compound, space group, case, functional, surface energy σ [J m-2]
YRh2Si, P63/mmc, (0001) surface, r2SCAN+rVV10, 2.09
monoclinic Cd2ZnTe3(1 0 1), "Cc, monoclinic", -, r2SCAN+rVV10, 0.39
orthorhombic Y2Ni2Ga(0 0 1), "Immm, orthorhombic", spin-unpolarized, r2SCAN, 1.22
Ca3NiPd, P21/m, "(102) surface, no spin", r2SCAN, 0.70
HfTi3C2, P-3m1, (0001) surface, r2SCAN, 1.87
Rh3Cd2Sn, Cmmm, (131) surface, r2SCAN, 1.43
hexagonal LiAg3Au3(21-31), "P63/m, hexagonal", -, r2SCAN, 0.92
cubic W3Re(1 1 0), "Pm-3n, cubic", -, r2SCAN, 3.68